Calculated properties

1. WC (tungsten carbide) (P-6m2), structure type WC, tensile axis ∥ [2-1-13], other σ_ij = 0: DFT (PBEsol) true tensile stress σ at ε = 1% 7.20 GPa, true tensile stress σ at ε = 2.5% 17.2 GPa, true tensile stress σ at ε = 5% 31.6 GPa, true tensile stress σ at ε = 7.5% 43.0 GPa, true tensile stress σ at ε = 10% 51.5 GPa, true tensile stress σ at ε = 12.5% 57.6 GPa
2. Ga2O3 (gallium oxide) (R-3c), corundum structure, uniaxial tension along [0001], all other stress components relaxed: RPBE (remark: past the first instability in r2SCAN) true tensile stress σ at ε = 20% 27.0 GPa
3. PtAl2 (platinum dialuminide) (Fm-3m), fluorite structure, [111] tension at a constant hydrostatic pressure of 8 GPa, other stress components relaxed, stress and strain relative to the hydrostatic state: RPBE (remark: past the first instability in r2SCAN) true tensile stress σ at ε = 10% 10.1 GPa, true tensile stress σ at ε = 12.5% 11.4 GPa, true tensile stress σ at ε = 15% 13.1 GPa, true tensile stress σ at ε = 17.5% 14.4 GPa, true tensile stress σ at ε = 20% 15.3 GPa, true tensile stress σ at ε = 22.5% 16.9 GPa
4. Ru (ruthenium) (P63/mmc), ordered alloy formed by replacing 1 out of every 16 Ru atoms with Mn, neutral Ru15Mn supercell, space group P-6m2, uniaxial tension along [0001], all other stress components relaxed: r2SCAN meta-GGA true tensile stress σ at ε = 1% 5.15 GPa, true tensile stress σ at ε = 2.5% 12.4 GPa, true tensile stress σ at ε = 5% 23.3 GPa, true tensile stress σ at ε = 7.5% 31.4 GPa, true tensile stress σ at ε = 8.8% 33.8 GPa, true tensile stress σ at ε = 10% 34.7 GPa
5. Cu (copper) (Fm-3m), ordered alloy formed by replacing 1 out of every 16 Cu atoms with Ni, Cu15Ni (neutral, Im-3m), loaded in tension along [110] with the transverse and shear stresses relaxed: r2SCAN meta-GGA true tensile stress σ at ε = 1% 1.52 GPa, true tensile stress σ at ε = 2.5% 3.36 GPa, true tensile stress σ at ε = 5% 5.20 GPa, true tensile stress σ at ε = 6.2% 5.67 GPa, true tensile stress σ at ε = 7.5% 5.80 GPa, true tensile stress σ at ε = 8.8% 5.62 GPa
6. Rh2Si (Pnma), Co2Si structure with b < a < c, under uniaxial tensile stress in the [001] direction: RPBE true tensile stress σ at ε = 13.8% 9.52 GPa, true tensile stress σ at ε = 15% 9.59 GPa, true tensile stress σ at ε = 17.5% 9.80 GPa, true tensile stress σ at ε = 20% 9.83 GPa, true tensile stress σ at ε = 22.5% 9.67 GPa, true tensile stress σ at ε = 25% 9.34 GPa
7. Au (gold) (Fm-3m), tensile axis ∥ [111], all other σ_ij = 0: RPBE (remark: past the first instability in r2SCAN) true tensile stress σ at ε = 5% 2.91 GPa
8. AlN (P63mc), ordered alloy with O on 1 of 8 N sites, wurtzite structure, neutral Al8N7O cell of symmetry P1, in tension along [0001], other stresses relaxed: r2SCAN meta-GGA (remark: the cell distorts with no load, and only one orientation of that was followed; a metastable form, as the cell has a lower one with no load) true tensile stress σ at ε = 13.3% 36.3 GPa, true tensile stress σ at ε = 13.6% 36.4 GPa